DFT results

Q: What does AMSET without the carriers' screening of phonons (r2SCAN's bands fitted to HSE06's, with spin-orbit coupling) give for Ga₄GeSb₂Te in I-42m?
A: The peak power factor with holes at 600 K by AMSET is 38.4 μW/(cm K²), the Seebeck coefficient with 10¹⁹ holes per cm³ at 600 K by AMSET is 320 μV/K, the peak figure of merit with holes at 600 K for an assumed lattice is 1.12, the rate at which polar phonons scatter holes in the pure crystal at 600 K is 20.0 per ps, the share of polar phonons in the pure crystal's scattering of holes at 600 K is 81 % and the ratio of the best axis's peak power factor with holes at 600 K by AMSET to the worst axis's at that doping is 1.1.

Q: What does r2SCAN+rVV10 give for Sn₃Te₄ in R-3m?
A: The free path beyond which half of the heat is carried at 300 K by the Boltzmann equation in r2SCAN is 18.2 nm and the share of the heat-carrying phonons' scattering that is by four-phonon collisions at 300 K by the Boltzmann equation in r2SCAN is 8.6 %.

Q: What does r²SCAN give for Ba₂TaN₃ in C2/c?
A: The shear modulus is 31 GPa and the Young's modulus is 81 GPa.

Q: What does r²SCAN give for Mg3MnTe4 in P-4m2?
A: The bulk modulus is 38 GPa.

Q: What does r²SCAN give for chalcopyrite CdGeP2 in I-42d?
A: The lattice thermal conductivity in its best direction at 300 K by the Boltzmann equation in r2SCAN is 14.07 W/(m K).

Task: estimate the r²SCAN result for the (310) surface of Cs4BaI5 in I4/m.
Answer: surface energy 0.11 J/m2

Task: estimate the r2SCAN+rVV10 result for BiZnO3 in R3.
Answer: largest acousto-optic figure of merit for longitudinal sound 5.84 10⁻¹⁵ s³/kg, largest Brillouin figure n⁷p²/ρv 241 10⁻⁹ m² s/kg, change of the mean refractive index with pressure -4.81 10⁻³ per GPa and largest stress-optic coefficient 20.84 per TPa

Q: What does anisotropic Eliashberg theory in r2SCAN give for Nd2Zn2In3 in Cmcm?
A: The superconducting temperature by anisotropic Eliashberg theory in r2SCAN is 0.0 K.